CCSD(T)//PBE0-D3(BJ) gives the gas-phase reaction SiCl3(OH) → SiCl3 + OH (remark: not checked against measurements) a bond dissociation enthalpy, ΔH_298 of 541.7 kJ mol⁻¹.
ωB97M(2)//PBE0-D3(BJ) gives the gas-phase reaction Ti(OH)(OMe)3 → Ti(OMe)3 + OH (remark: not checked against measurements) a bond dissociation enthalpy, ΔH_298 of 438.4 kJ mol⁻¹.
ωB97M(2)//PBE0-D3(BJ) gives the gas-phase reaction Co(MeCp)(chd) → Co(MeCp) + chd (chd: 1,3-cyclohexadiene) (remark: not checked against measurements; far from the other functionals) a bond dissociation enthalpy, ΔH_298 of 438.6 kJ mol⁻¹.
CCSD(T)//PBE0-D3(BJ) gives the gas-phase reaction GeF4(NHMe2) → GeF4 + HNMe2 (remark: not checked against measurements) a bond dissociation enthalpy, ΔH_298 of 93.6 kJ mol⁻¹.
ωB97M(2)//PBE0-D3(BJ) gives the gas-phase reaction CoCl3 → CoCl2 + Cl a bond dissociation enthalpy, ΔH_298 of 188.1 kJ mol⁻¹.
CCSD(T)//PBE0-D3(BJ) predicts that the gas-phase reaction SnCl(OiPr)3 → SnCl(OiPr)2 + OiPr (remark: not checked against measurements) has a bond dissociation enthalpy, ΔH_298 of 332.8 kJ mol⁻¹.
CCSD(T)//PBE0-D3(BJ) predicts that the gas-phase reaction ZrCl4(NH3) → ZrCl4 + NH3 (remark: not checked against measurements) has a bond dissociation enthalpy, ΔH_298 of 92.4 kJ mol⁻¹.
r2SCAN-D4//PBE0-D3(BJ) gives the gas-phase reaction SiF3(OtBu) → SiF2(OtBu) + F a bond dissociation enthalpy, ΔH_298 of 667.4 kJ mol⁻¹.
ωB97M(2)//PBE0-D3(BJ) predicts that the gas-phase reaction RuF2 → RuF + F (remark: not checked against measurements; spin-orbit coupling is treated only roughly) has a bond dissociation enthalpy, ΔH_298 of 516.7 kJ mol⁻¹.
ωB97M-V//PBE0-D3(BJ) predicts that the gas-phase reaction GeH2(NH2Me) → GeH2 + MeNH2 (remark: not checked against measurements) has a bond dissociation enthalpy, ΔH_298 of 106.3 kJ mol⁻¹, a reaction free energy at 298 K and 1 bar of 64 kJ mol⁻¹, a reaction free energy at 500 K and 1 bar of 35 kJ mol⁻¹ and a reaction free energy at 700 K and 1 bar of 7 kJ mol⁻¹.
CCSD(T)//PBE0-D3(BJ) gives the gas-phase reaction WF5(NH2) → WF5 + NH2 (remark: not checked against measurements) a bond dissociation enthalpy, ΔH_298 of 333.9 kJ mol⁻¹.
ωB97M(2)//PBE0-D3(BJ) predicts that the gas-phase reaction SiCl2(NHMe2) → SiCl2 + HNMe2 (remark: not checked against measurements) has a bond dissociation enthalpy, ΔH_298 of 119.2 kJ mol⁻¹.
PBE0-D3(BJ) gives the gas-phase reaction SiBr(OMe)3 → SiBr(OMe)2 + OMe (remark: not checked against measurements) a bond dissociation enthalpy, ΔH_298 of 472.5 kJ mol⁻¹ and a reaction entropy ΔS_r (298 K, 1 bar) of 187 J/(mol K).
r2SCAN-D4//PBE0-D3(BJ) predicts that the gas-phase reaction Ti(CH2SiMe3)(NMe2)3 → Ti(NMe2)3 + CH2SiMe3 has a bond dissociation enthalpy, ΔH_298 of 275.2 kJ mol⁻¹.
ωB97M(2)//PBE0-D3(BJ) predicts that the gas-phase reaction GaCl2(OtBu) → GaCl(OtBu) + Cl (remark: not checked against measurements) has a bond dissociation enthalpy, ΔH_298 of 410.8 kJ mol⁻¹.
ωB97M-V//PBE0-D3(BJ) predicts that the gas-phase reaction SiCl2(NH2)2 → SiCl2(NH2) + NH2 (remark: not checked against measurements) has a bond dissociation enthalpy, ΔH_298 of 473.1 kJ mol⁻¹, a reaction free energy at 298 K and 1 bar of 421 kJ mol⁻¹, a reaction free energy at 500 K and 1 bar of 386 kJ mol⁻¹ and a reaction free energy at 700 K and 1 bar of 352 kJ mol⁻¹.
ωB97M(2)//PBE0-D3(BJ) predicts that the gas-phase reaction Fe(CO)4 → Fe(CO)3 + CO (remark: this method missed its lab check; a ground state's spin is unsure) has a bond dissociation enthalpy, ΔH_298 of 193.3 kJ mol⁻¹.
ωB97M(2)//PBE0-D3(BJ) predicts that the gas-phase reaction Al(hfac)3 → Al(hfac)2 + hfac (hfac: hexafluoroacetylacetonato) (remark: not checked against measurements; the program warned about an electronic state) has a bond dissociation enthalpy, ΔH_298 of 460.6 kJ mol⁻¹.
ωB97M-V//PBE0-D3(BJ) gives the gas-phase reaction RhCl(PF3)2 → RhCl(PF3) + PF3 (remark: not checked against measurements; unsure, as CCSD(T) disagrees; spin-orbit coupling is treated only roughly; a ground state's spin is unsure) a bond dissociation enthalpy, ΔH_298 of 181.9 kJ mol⁻¹, a reaction free energy at 298 K and 1 bar of 129 kJ mol⁻¹, a reaction free energy at 500 K and 1 bar of 91 kJ mol⁻¹ and a reaction free energy at 700 K and 1 bar of 54 kJ mol⁻¹.
ωB97M-V//PBE0-D3(BJ) gives the gas-phase reaction SiCl2(PMe3) → SiCl2 + PMe3 (remark: not checked against measurements) a bond dissociation enthalpy, ΔH_298 of 100.3 kJ mol⁻¹, a reaction free energy at 298 K and 1 bar of 54 kJ mol⁻¹, a reaction free energy at 500 K and 1 bar of 20 kJ mol⁻¹ and a reaction free energy at 700 K and 1 bar of -12 kJ mol⁻¹.
CCSD(T)//PBE0-D3(BJ) gives the gas-phase reaction Ru(chd)(CO)3 → Ru(CO)3 + chd (chd: 1,3-cyclohexadiene) (remark: not checked against measurements) a bond dissociation enthalpy, ΔH_298 of 283.1 kJ mol⁻¹.
r2SCAN-D4//PBE0-D3(BJ) predicts that the gas-phase reaction Hf(NMe2)3(NEt2) → Hf(NMe2)2(NEt2) + NMe2 (remark: not checked against measurements) has a bond dissociation enthalpy, ΔH_298 of 366.2 kJ mol⁻¹.
ωB97M-V//PBE0-D3(BJ) predicts that the gas-phase reaction Y(guan)3 → Y(guan)2 + guan (guan: N,N'-diisopropyl-2-dimethylamidoguanidinato) (remark: not checked against measurements; the functionals disagree widely) has a bond dissociation enthalpy, ΔH_298 of 519.1 kJ mol⁻¹, a reaction free energy at 298 K and 1 bar of 443 kJ mol⁻¹, a reaction free energy at 500 K and 1 bar of 390 kJ mol⁻¹ and a reaction free energy at 700 K and 1 bar of 338 kJ mol⁻¹.
PBE0-D3(BJ) gives the gas-phase reaction HfCpCl3 → HfCl3 + Cp (remark: not checked against measurements) a bond dissociation enthalpy, ΔH_298 of 425.3 kJ mol⁻¹ and a reaction entropy ΔS_r (298 K, 1 bar) of 214 J/(mol K).
ωB97M-V//PBE0-D3(BJ) predicts that the gas-phase reaction HfF(NMe2)3 → Hf(NMe2)3 + F (remark: not checked against measurements) has a bond dissociation enthalpy, ΔH_298 of 685.0 kJ mol⁻¹, a reaction free energy at 298 K and 1 bar of 645 kJ mol⁻¹, a reaction free energy at 500 K and 1 bar of 616 kJ mol⁻¹ and a reaction free energy at 700 K and 1 bar of 588 kJ mol⁻¹.
r2SCAN-D4//PBE0-D3(BJ) gives the gas-phase reaction SiF3(acac) → SiF2(acac) + F (acac: acetylacetonato) a bond dissociation enthalpy, ΔH_298 of 484.4 kJ mol⁻¹.
PBE0-D3(BJ) predicts that the gas-phase reaction SiMe3I → SiMe3 + I has a bond dissociation enthalpy, ΔH_298 of 333.5 kJ mol⁻¹ and a reaction entropy ΔS_r (298 K, 1 bar) of 136 J/(mol K).
PBE0-D3(BJ) gives the gas-phase reaction Ni(CO)3(N2) → Ni(CO)2(N2) + CO (remark: this method missed its lab check) a bond dissociation enthalpy, ΔH_298 of 106.5 kJ mol⁻¹ and a reaction entropy ΔS_r (298 K, 1 bar) of 154 J/(mol K).
ωB97M(2)//PBE0-D3(BJ) predicts that the gas-phase reaction B(NMe2)2(OH) → B(NMe2)(OH) + NMe2 (remark: not checked against measurements) has a bond dissociation enthalpy, ΔH_298 of 462.0 kJ mol⁻¹.
PBE0-D3(BJ) gives the gas-phase reaction GaCl2(acac) → GaCl2 + acac (acac: acetylacetonato) (remark: not checked against measurements) a bond dissociation enthalpy, ΔH_298 of 422.4 kJ mol⁻¹ and a reaction entropy ΔS_r (298 K, 1 bar) of 215 J/(mol K).
r2SCAN-D4//PBE0-D3(BJ) gives the gas-phase reaction AlMe2(OtBu) → AlMe(OtBu) + Me (remark: not checked against measurements) a bond dissociation enthalpy, ΔH_298 of 318.4 kJ mol⁻¹.
ωB97M-V//PBE0-D3(BJ) gives the gas-phase reaction BCl2(hfac) → BCl2 + hfac (hfac: hexafluoroacetylacetonato) (remark: not checked against measurements) a bond dissociation enthalpy, ΔH_298 of 541.4 kJ mol⁻¹, a reaction free energy at 298 K and 1 bar of 476 kJ mol⁻¹, a reaction free energy at 500 K and 1 bar of 430 kJ mol⁻¹ and a reaction free energy at 700 K and 1 bar of 385 kJ mol⁻¹.